Calculated properties

According to r²SCAN, a Ga atom (bonded to 5 O at 1.86 to 1.96 Å) in amorphous InGaZnO4 (melt-quench model no. 6, without defects) (remark: such values missed their lab check; a learned potential made the glass) has a ⁷¹Ga quadrupole coupling constant (C_Q) of 11.3 MHz and an EFG tensor asymmetry of 0.26.